Calculations on Cs$_2$ZnSnTeSe$_3$ in Cm, no. 8 with HSE06 yield an atomic volume of 35.0 Å³ per atom.